AgPO3 in Pnma by DFT-HSE06 -> calculated minimum direct band gap 3.63 eV, calculated band gap including spin-orbit coupling 3.60 eV
K2Li4PSb in Pmm2 by DFT-r2SCAN -> effective mass of holes in the a direction 0.20 mₑ, mh* along b 1.1 mₑ, effective mass of holes in the c direction 13 mₑ
CuFe3Pd12 in P4/mmm by DFT-r2SCAN -> shortest Fe–Pd distance 2.68 Å, first-neighbor distance r(Pd–Pd) 2.72 Å, shortest Pd–Cu distance 2.73 Å
Co4HfTa in F-43m by r2SCAN+SOC -> m_orb(Hf) for M ∥ a -0.023 μ_B, m_orb(Ta) for M ∥ a 0.014 μ_B, m_orb(Co) for M ∥ a 0.092 μ_B
CuKMgSe2 in P2/c by r2SCAN+rVV10 -> E_form -1.05 eV/atom
Mn3O8Ti in P6_3mc by r2SCAN+U -> manganese 3d occupation number per atom 4.8, VBM-referenced center of mass of the occupied Mn 3d partial DOS -3.86 eV, titanium 3d occupation number per atom 1.8, VBM-referenced center of mass of the occupied Ti 3d partial DOS -3.25 eV, oxygen 2p occupation number per atom 4.9, VBM-referenced center of mass of the occupied O 2p partial DOS -2.78 eV
Zr4NbRu5 in P4/mmm by DFT-r2SCAN -> ρλ figure of merit along the worst transport axis 27.4 ×10⁻¹⁶ Ω m², degree of spin polarization of the current -2 %
C12H16Br2 in P2_1/c by r2SCAN+SOC -> valence-band spin splitting 0.00 meV, spin-splitting parameter α of the valence band 0.00 eV Å, spin splitting ΔCB 0.00 meV, spin-splitting coefficient α for conduction electrons 0.00 eV Å
C6H4MoN6O8Zn2 in I-42m by r2SCAN+rVV10 -> incompressibility 7 GPa
Ca3O7Ti2 in Imm2 by DFT-r2SCAN -> bulk modulus under hydrostatic loading 128 GPa
Br6CaNaSm in P-31c by r2SCAN+rVV10 -> E(VB) − E(VB−1) 0.05 eV
La5OP4 in I4 by r2SCAN+rVV10 -> interband contribution to ε2 at 3 eV 5.9, interband contribution to ε2 at 5 eV 6.9
Nb2NiTe5 in Cmcm by r2SCAN+rVV10 -> density of states at the Fermi energy 0.24 per eV per atom
AgCa2Pt in Fm-3m by DFT-r2SCAN -> N(EF) including spin-orbit coupling 0.56 per eV per atom
LaO8Pu2U in Pmmm by DFT-r2SCAN -> V/N 13.6 Å³ per atom
Na5V3Cl12 in P-62m by DFT-HSE06 -> magnitude of the largest V magnetic moment within atomic spheres 2.27 μ_B